r²SCAN+D4 run on rhombohedral BrOSc(0001) slab [R-3m] finished: E_vac − E_VBM = 7.14 eV
r²SCAN run on phenacite-type Ge3N4(11-20) slab finished: E_vac − E_VBM = 5.44 eV
r²SCAN run on orthorhombic barium iron nitride (BaFe2N2) [Ibam], (001) surface finished: E_vac − E_VBM = 1.06 eV
r²SCAN+rVV10 run on orthorhombic IScTe(001) slab [Pmmn] finished: E_vac − E_VBM = 5.49 eV
r²SCAN run on orthorhombic B2C5LiN(001) slab [Pnma] finished: E_vac − E_VBM = 4.76 eV
r²SCAN+rVV10 run on hexagonal lithium copper telluride (LiCuTe) [P63mc], (10-10) surface finished: E_vac − E_VBM = 3.46 eV
r²SCAN+rVV10 run on cubic lithium niobium telluride (Li3NbTe4) [P-43m], (100) surface finished: E_vac − E_VBM = 4.62 eV
r²SCAN run on orthorhombic magnesium zinc selenide (MgZn2Se3) [Cmc21], (100) surface finished: E_vac − E_VBM = 6.40 eV
r²SCAN run on orthorhombic cesium strontium iodide (CsSrI3) [Cmcm], (130) surface finished: E_vac − E_VBM = 5.83 eV
r²SCAN run on triclinic BaHfLa3O12ScY2(21-2) slab [P-1] finished: E_vac − E_VBM = 5.61 eV
r²SCAN run on orthorhombic magnesium aluminum oxide (MgAl2O4) [Cmmm], (010) surface finished: E_vac − E_VBM = 8.59 eV
r²SCAN run on β-cristobalite O2Si(100) slab [I-42d] finished: E_vac − E_VBM = 8.67 eV [measured: O2Si (amorphous): ionisation energy 9.4 eV]